Computed values

| Formula | System | Method | Remark | Upper cutoff frequency for 50% of the cumulative phonon thermal conductivity [THz] | Phonon mean free path at 50% cumulative thermal conductivity [nm] |
|---|---|---|---|---|---|
| B3 aluminium antimonide | Cu_Al, charge state -2, free-carrier scattering neglected, defect concentration 1 × 10²⁰ cm⁻³, T = 300 K, RTA | HSE06 (partly with r2SCAN force constants) + T-matrix and Boltzmann transport | the same calculation in r2SCAN missed its lab check on dopants that give free carriers; the defect's scattering is probably a little low | 1.3 | 300 |